Calculated properties

| Crystal | Space group | System | experiment | Theory | Result |
|---|---|---|---|---|---|
| PbSe6Sr5 | P-31m, no. 162 | lattice parameters set to Sr5PbTe6 values | - | GGA-PBEsol | elastic constant C33 60.60 GPa; elastic constant C44 11.38 GPa; Poisson's ratio (Hill) 0.158; polycrystalline longitudinal elastic wave velocity vl 3.026 km s⁻¹; polycrystalline transverse sound velocity 1.928 km s⁻¹; ΘD (elastic) 190.6 K |
| Ca5Pb4Al | P4/mmm | - | - | GGA-PBEsol | elastic constant C33 50.58 GPa; elastic constant C44 22.95 GPa; Poisson's ratio (Hill) 0.310; polycrystalline longitudinal elastic wave velocity vl 3.127 km s⁻¹; polycrystalline transverse sound velocity 1.641 km s⁻¹; ΘD (elastic) 179.9 K |
| BaSiV2O8 | P-3m1 | - | - | r²SCAN | elastic constant C33 100.4 GPa; elastic constant C44 44.72 GPa; Poisson's ratio (Hill) 0.265; polycrystalline longitudinal elastic wave velocity vl 6.330 km s⁻¹; polycrystalline transverse sound velocity 3.580 km s⁻¹; ΘD (elastic) 488.4 K |
| TaPt6Ga | P4/mmm | - | - | r²SCAN | elastic constant C33 345.9 GPa; elastic constant C44 105.3 GPa; Poisson's ratio (Hill) 0.334; polycrystalline longitudinal elastic wave velocity vl 4.436 km s⁻¹; polycrystalline transverse sound velocity 2.216 km s⁻¹; ΘD (elastic) 297.9 K |
| Mo2Nb3Ru2 | R-3m, no. 166 | - | - | r²SCAN | elastic constant C33 353.9 GPa; elastic constant C44 104.5 GPa; Poisson's ratio (Hill) 0.322; polycrystalline longitudinal elastic wave velocity vl 6.062 km s⁻¹; polycrystalline transverse sound velocity 3.107 km s⁻¹; ΘD (elastic) 412.0 K |
| CScTeY | P63mc, no. 186 | lattice parameters set to YScCSe values | - | r²SCAN | elastic constant C33 255.4 GPa; elastic constant C44 112.2 GPa; Poisson's ratio (Hill) 0.268; polycrystalline longitudinal elastic wave velocity vl 6.414 km s⁻¹; polycrystalline transverse sound velocity 3.614 km s⁻¹; ΘD (elastic) 453.9 K |
| BaS (barium sulfide) | P63/mmc, no. 194 | - | - | GGA-PBEsol | elastic constant C33 101.7 GPa; elastic constant C44 26.72 GPa; Poisson's ratio (Hill) 0.281; polycrystalline longitudinal elastic wave velocity vl 4.105 km s⁻¹; polycrystalline transverse sound velocity 2.266 km s⁻¹; ΘD (elastic) 238.5 K |
| InOTe2Y | P4/nmm, no. 129 | - | - | r²SCAN | elastic constant C33 37.70 GPa; elastic constant C44 11.83 GPa; Poisson's ratio (Hill) 0.306; polycrystalline longitudinal elastic wave velocity vl 3.225 km s⁻¹; polycrystalline transverse sound velocity 1.705 km s⁻¹; ΘD (elastic) 190.2 K |
| Ca2Ti2O5 | P4/mmm | on the lattice of Sr2Ti2O5 | - | r²SCAN | elastic constant C33 130.8 GPa; elastic constant C44 45.44 GPa; Poisson's ratio (Hill) 0.275; polycrystalline longitudinal elastic wave velocity vl 7.261 km s⁻¹; polycrystalline transverse sound velocity 4.045 km s⁻¹; ΘD (elastic) 569.9 K |
| Ge4LuTiZr4 | P4/m, no. 83 | - | - | r²SCAN | elastic constant C33 195.9 GPa; elastic constant C44 95.83 GPa; Poisson's ratio (Hill) 0.236; polycrystalline longitudinal elastic wave velocity vl 5.463 km s⁻¹; polycrystalline transverse sound velocity 3.210 km s⁻¹; ΘD (elastic) 394.5 K |
| Bi3In3Te8Zr | R-3m, no. 166 | - | - | r²SCAN | elastic constant C33 36.00 GPa; elastic constant C44 28.53 GPa; Poisson's ratio (Hill) 0.213; polycrystalline longitudinal elastic wave velocity vl 2.927 km s⁻¹; polycrystalline transverse sound velocity 1.767 km s⁻¹; ΘD (elastic) 178.0 K |
| Mg4NiSc5 | P4/mmm, no. 123 | - | - | DFT-LDA | elastic constant C33 62.97 GPa; elastic constant C44 50.98 GPa; Poisson's ratio (Hill) 0.304; polycrystalline longitudinal elastic wave velocity vl 5.583 km s⁻¹; polycrystalline transverse sound velocity 2.963 km s⁻¹; ΘD (elastic) 360.8 K |
| Sr2In6Si | P-3m1 | - | - | r²SCAN | elastic constant C33 70.28 GPa; elastic constant C44 20.51 GPa; Poisson's ratio (Hill) 0.299; polycrystalline longitudinal elastic wave velocity vl 3.373 km s⁻¹; polycrystalline transverse sound velocity 1.806 km s⁻¹; ΘD (elastic) 199.7 K |
| Au6SbTa | P4/mmm, no. 123 | lattice parameters set to TaPd6Sb values | - | GGA-PBEsol | elastic constant C33 359.3 GPa; elastic constant C44 47.09 GPa; Poisson's ratio (Hill) 0.440; polycrystalline longitudinal elastic wave velocity vl 4.418 km s⁻¹; polycrystalline transverse sound velocity 1.448 km s⁻¹; ΘD (elastic) 196.9 K |
| scheelite-type calcium molybdate | I41/a, no. 88 | - | C33 126.5 GPa (single crystal), C44 36.9 GPa (tetragonal 4/m, single crystal), Poisson's ratio 0.286 (tetragonal, single crystal, 298 K, Hill average of single-crystal constants, adiabatic, ultrasonic pulse), longitudinal speed of sound 5.601 km/s (tetragonal, single crystal, 298 K, Hill average of single-crystal constants, adiabatic, ultrasonic pulse), transverse speed of sound 3.06 km/s (293 K, Hill average from single-crystal elastic constants), Debye temperature 432.8 K (298 K, from elastic constants, Hill average from single-crystal elastic constants, ultrasonic pulse) | vdW-DF-cx | elastic constant C33 127.0 GPa; elastic constant C44 36.24 GPa; Poisson's ratio (Hill) 0.295; polycrystalline longitudinal elastic wave velocity vl 5.596 km s⁻¹; polycrystalline transverse sound velocity 3.017 km s⁻¹; ΘD (elastic) 427.0 K |
| Mg2Zn2Se3Te | P3m1 | - | - | GGA-PBEsol | elastic constant C33 95.90 GPa; elastic constant C44 13.77 GPa; Poisson's ratio (Hill) 0.342; polycrystalline longitudinal elastic wave velocity vl 4.121 km s⁻¹; polycrystalline transverse sound velocity 2.020 km s⁻¹; ΘD (elastic) 229.0 K |
| W3Co2Al3 | P-62m | on the lattice of Ti3Co2Al3 | - | GGA-PBEsol | elastic constant C33 235.1 GPa; elastic constant C44 82.40 GPa; Poisson's ratio (Hill) 0.362; polycrystalline longitudinal elastic wave velocity vl 5.075 km s⁻¹; polycrystalline transverse sound velocity 2.362 km s⁻¹; ΘD (elastic) 326.3 K |
| FePd2Al3 | P4/mmm | - | - | GGA-PBEsol | elastic constant C33 213.9 GPa; elastic constant C44 102.4 GPa; Poisson's ratio (Hill) 0.314; polycrystalline longitudinal elastic wave velocity vl 6.162 km s⁻¹; polycrystalline transverse sound velocity 3.207 km s⁻¹; ΘD (elastic) 452.4 K |
| SiTiZr | I4/mmm, no. 139 | - | - | GGA-PBEsol | elastic constant C33 301.2 GPa; elastic constant C44 90.32 GPa; Poisson's ratio (Hill) 0.286 |
| AuCs4O2RbS | P4/mmm, no. 123 | - | - | AM05 | elastic constant C33 57.99 GPa; elastic constant C44 5.89 GPa; Poisson's ratio (Hill) 0.322; polycrystalline longitudinal elastic wave velocity vl 2.775 km s⁻¹; polycrystalline transverse sound velocity 1.423 km s⁻¹; ΘD (elastic) 145.0 K |
| Y2CI2 | P-3m1 | - | - | vdW-DF-cx | elastic constant C33 50.30 GPa; elastic constant C44 12.10 GPa; Poisson's ratio (Hill) 0.241 |
| Cl6LiNaPb2 | R3, no. 146 | - | - | r²SCAN | elastic constant C33 25.59 GPa; elastic constant C44 11.00 GPa; Poisson's ratio (Hill) 0.330; polycrystalline longitudinal elastic wave velocity vl 2.830 km s⁻¹; polycrystalline transverse sound velocity 1.424 km s⁻¹; ΘD (elastic) 159.4 K |
| AsGeNi5 | P4/mmm, no. 123 | - | - | GGA-PBEsol | elastic constant C33 240.9 GPa; elastic constant C44 97.72 GPa; Poisson's ratio (Hill) 0.349; polycrystalline longitudinal elastic wave velocity vl 5.684 km s⁻¹; polycrystalline transverse sound velocity 2.734 km s⁻¹; ΘD (elastic) 401.9 K |
| SrGa2P2 | P63/mmc | - | - | r²SCAN | elastic constant C33 136.4 GPa; elastic constant C44 50.53 GPa; Poisson's ratio (Hill) 0.202; polycrystalline longitudinal elastic wave velocity vl 5.606 km s⁻¹; polycrystalline transverse sound velocity 3.425 km s⁻¹; ΘD (elastic) 399.7 K |